Simulation summary

compound; symmetry; case; functional; distance from the As atom to its nearest neighbour, O (charge +5) [Å]; distance from the As atom to its nearest neighbour, O (charge +3) [Å]; distance from the As atom to its nearest neighbour, O (charge +2) [Å]; distance from the As atom to its nearest neighbour, O (charge -1) [Å]; distance from the As atom to its nearest neighbour, Pb (charge -3) [Å]
PZO (PbZrO₃); Pbam; arsenic interstitial (Asᵢ); r2SCAN meta-GGA; 1.79; 1.79; 1.83; 2.14; 2.69